First-principles data

Q: What does r2SCAN+SOC give for holes in CsCuF4 (I4/mcm) (remark: The holes are so heavy that they may hop rather than move in bands, which the calculation assumes)?
A: The Seebeck coefficient S at room temperature and doping concentration 1e+18 cm⁻³ is 799 uV/K, the Seebeck coefficient S at room temperature and doping concentration 1e+19 cm⁻³ is 601 uV/K, the Seebeck coefficient S at room temperature and doping concentration 1e+20 cm⁻³ is 402 uV/K and the Seebeck coefficient S at room temperature and doping concentration 1e+21 cm⁻³ is 206 uV/K.